First-principles data

| compound | symmetry | case | method | remark | result |
|---|---|---|---|---|---|
| B₄VW | No. 71 | - | DFT (r2SCAN) | - | lowest zone-center optical phonon frequency (negative if imaginary) -48.24 cm^-1 |
| ordered Mg₀.₂₅Zn₀.₇₅Se | No. 160 | - | AM05 | - | volume per atom 24.2 Å3/atom |
| As₂CaLaPd₂ | No. 164 | - | hybrid DFT (HSE06) | - | electronic DOS in a window of about ±0.2 eV centered on the Fermi energy 0.208 states/eV per atom; GH 35.41 GPa; Young's modulus (Voigt–Reuss–Hill average) 93.11 GPa; stiffness matrix element C11 168.8 GPa; stiffness matrix element C12 102.4 GPa; stiffness matrix element C13 38.55 GPa |
| MnNi7 | Fm-3m | -2.25% biaxial strain in the (001) plane | DFT (r2SCAN) | - | lowest zone-center optical phonon frequency (negative if imaginary) 132.9 cm^-1 |
| La6As3P | Cm | - | SevenNet-0 (machine-learned potential) | without LO-TO splitting | highest Γ-point phonon frequency 223 cm^-1 |
| Be₂STe₃Zn₂ | No. 6 | - | r2SCAN+SOC | - | volume per atom 23.1 Å3/atom |
| AgMgSr | No. 139 | - | PBEsol+SOC | - | electronic DOS in a window of about ±0.2 eV centered on the Fermi energy 0.714 states/eV per atom |
| Al₂Fe₇ | No. 164 | +3.6% biaxial strain parallel to (0001), zero out-of-plane strain | r2SCAN-L | - | electronic DOS in a window of about ±0.2 eV centered on the Fermi energy 0.605 states/eV per atom; spin polarization near EF -28.49 %; highest spin magnetic moment among all atomic sites 2.495 μB; E_strained − E_unstrained 32.16 meV/atom; mean in-plane stress σ∥ (positive = tensile) 12.79 GPa |